HSE06 ΔSCF on r²SCAN+rVV10 geometries gives a surface Y atom (bonded to 5 O, and to Cl of the adsorbate; 1.1 Å below the adsorbate-free surface's top heavy atom; Y-O 2.17 to 2.55 Å, Y-adsorbate Cl 2.91 Å) beside reacted HfCl4 (split into Cl3Hf (on O and Y) and Cl (on Y)) on Y2O3(111) (bixbyite, clean surface) (surface concentration Γ = 0.52 nm⁻²) (remark: its lab check passed, but had no case like this; other products may be lower; less sure for a transition metal in a compound) an E_B(Y 3d5/2) − E_B(substrate Y 3d5/2) of 0.76 eV.